First-principles data

| formula | symmetry | case | functional | result |
|---|---|---|---|---|
| wurtzite GaP | P63mc | Pd substituting for Ga, 1 in 18 | PBEsol+DMFT | long-time d-shell moment in the paramagnet (maximum over sites) 0.078 Bohr magnetons; largest instantaneous d-shell magnetic moment 0.725 Bohr magnetons |
| Y2C3N6 | C2/m, #12 | Mn at the Y position, Mn doping level: 12.5% | PBEsol+DMFT | long-time d-shell moment in the paramagnet (maximum over sites) 4.018 Bohr magnetons; largest instantaneous d-shell magnetic moment 4.108 Bohr magnetons |
| (1 0 0) TaCo4Al3 surface | #139 | 6.1 Å thin film | PBEsol+DMFT | long-time d-shell moment in the paramagnet (maximum over sites) 0.352 Bohr magnetons; largest instantaneous d-shell magnetic moment 1.426 Bohr magnetons; ratio of the quasiparticle effective mass to the band mass 1.501 |
| Rh4InAl3 | P4/mmm | - | PBEsol+DMFT | long-time d-shell moment in the paramagnet (maximum over sites) 0.055 Bohr magnetons; largest instantaneous d-shell magnetic moment 1.125 Bohr magnetons; ratio of the quasiparticle effective mass to the band mass 1.094 |
| CsCl-type CoSi | - | Cu(Si) defect, 1/16 substitution | PBEsol+DMFT | long-time d-shell moment in the paramagnet (maximum over sites) 0.270 Bohr magnetons; largest instantaneous d-shell magnetic moment 1.324 Bohr magnetons |
| SrMn2Sb2 | #164 | - | PBEsol+DMFT | long-time d-shell moment in the paramagnet (maximum over sites) 4.743 Bohr magnetons; largest instantaneous d-shell magnetic moment 4.771 Bohr magnetons |
| full-Heusler Rh2NiSn | - | Co(Rh) defect, 1/16 substitution | PBEsol+DMFT | long-time d-shell moment in the paramagnet (maximum over sites) 0.948 Bohr magnetons; largest instantaneous d-shell magnetic moment 1.577 Bohr magnetons |
| ZrNiCuZn | F-43m | Mn substituting for Ni, 1 in 8 | PBEsol+DMFT | long-time d-shell moment in the paramagnet (maximum over sites) 3.151 Bohr magnetons; largest instantaneous d-shell magnetic moment 3.365 Bohr magnetons |